Computed values

Q: What does DFT (PBEsol) give for RbCuF6 in R-3m?
A: The heat of formation is -1.42 eV/atom.

Q: What does DFT (r2SCAN) give for ZrTi5Ga2O2 in Amm2?
A: The heat of formation is -1.46 eV/atom.

Task: estimate the hybrid DFT (HSE06) result for Fe6PtPdNi2 in P4mm (remark: doubtful: it includes the strain energy of another functional's geometry).
Answer: heat of formation -0.20 eV/atom

Task: estimate the rev-vdW-DF2 result for Nb2Pt3S6Se4 in P3m1.
Answer: heat of formation -0.64 eV/atom

Q: What does DFT (r2SCAN) give for SnCdTeSe in P4/mmm?
A: The heat of formation is -0.38 eV/atom.

Task: estimate the DFT (r2SCAN) result for Sn6SiC in P3m1.
Answer: heat of formation 0.50 eV/atom

Task: estimate the vdW-DF2 result for Ta2Co2AlBi in I-42d.
Answer: heat of formation -0.13 eV/atom

Q: What does rev-vdW-DF2 give for Zr2PdS6 in P-1?
A: The heat of formation is -1.19 eV/atom.

Q: What does DFT (PBEsol) give for Ru7Al3 in C2/m?
A: The heat of formation is -0.19 eV/atom.

Q: What does hybrid DFT (HSE06) give for Ag2Cu2Zn in R-3m?
A: The heat of formation is 0.03 eV/atom.

Q: What does DFT (LDA) give for Mn5GaAl4 in P4/mmm (remark: doubtful: it includes the strain energy of another functional's geometry)?
A: The heat of formation is -0.02 eV/atom.

Q: What does PET-MAD-S 1.6 (machine-learned potential) give for Zr2WAl2 in P4/mbm?
A: The heat of formation is -0.25 eV/atom.

Q: What does vdW-DF-cx give for Hf2Co3NiSi4 in P-4m2 (remark: doubtful: it includes the strain energy of another functional's geometry)?
A: The heat of formation is -0.77 eV/atom.

Q: What does HSE06+D3(BJ) give for C14H18Ag2Cl4N2 in C2/m (remark: doubtful: it includes the strain energy of another functional's geometry)?
A: The heat of formation is -0.15 eV/atom.

Task: estimate the MS-B86bl result for Ba5Bi2O2 in P4/mmm.
Answer: heat of formation -1.66 eV/atom

Q: What does RPA@r2SCAN give for HfZrNbN2 in R3m?
A: The heat of formation is -1.39 eV/atom.

Task: estimate the PET-OMat-S (machine-learned potential) result for Ga7P2Bi2Sb3 in R3m.
Answer: heat of formation -0.09 eV/atom

Task: estimate the optB86b-vdW result for Ca3CdNb2O9 in P-3m1 (remark: doubtful: it includes the strain energy of another functional's geometry).
Answer: heat of formation -2.78 eV/atom

Q: What does DFT (r2SCAN) give for Hf6VSb2 in P-62m?
A: The heat of formation is -0.37 eV/atom.

Task: estimate the WC result for Cd2Sn2STe3 in P4/mmm.
Answer: heat of formation -0.32 eV/atom

Task: estimate the PET-OMat-S (machine-learned potential) result for Sc2RuRhCo4C2 in I4/mmm.
Answer: heat of formation -0.35 eV/atom

Task: estimate the DFT (r2SCAN) result for Ge5S2SeTe2 in R-3m.
Answer: heat of formation -0.06 eV/atom

Q: What does OFR2 give for Ti2CSb in P63/mmc?
A: The heat of formation is -0.80 eV/atom.

Q: What does DFT (PBEsol) give for Li3LuBi2 in P-3m1?
A: The heat of formation is -0.65 eV/atom.